Fe3Co4Ge (Im-3m), transition: Curie by PBE force theorem, Monte Carlo => TC (magnetic force theorem) 1304 K
Si2H6Cl (P1) by r2SCAN+D4 => volume per atom 15 A^3/atom
NiMnI4 (Imma) by r2SCAN+U => net magnetization 0.0 μ_B/atom
Ca3Ga2P4 (Pnnm) by DFT-r2SCAN => high-frequency dielectric constant ε∞ (r2SCAN) 8.83
PdNb2Se6 (C2/m) by r2SCAN+rVV10 => mass density 6.36 g/cc, signed distance to the hull of all other phases (positive above) -6 meV/atom, E_coh 4.61 eV per atom, DOS(EF) 0.17 per eV per atom
RbCdP7 (P321) by DFT-HSE06 => theoretical direct band gap 2.82 eV
LiC2O2 (C2/m) by DFT-r2SCAN => net magnetization 0.0 μ_B/atom
ScIn2Sn (P4/mmm), non-spin-polarized by DFT-r2SCAN => modulus of rigidity (G) 19 GPa, tensile modulus 51 GPa
UPtGa2 (Cmcm) by DFT-PBE => net magnetization 0.0 μ_B/atom
MgMnN2 (I4_1/amd) by DFT-r2SCAN => maximum local moment m_max 2.75 μ_B, μ_0M_s 0.95 T, modulus of the electron spin polarization P(EF) 96 %, energy advantage of parallel spin alignment over the best alternative arrangement 6.7 meV per magnetic atom
Mg2VNi3Sb3 (Imm2) by DFT-PBE => heat of formation -0.4 eV per atom
ordered YAs0.25P0.75 (R-3m) by DFT-r2SCAN => volume per atom 23 A^3/atom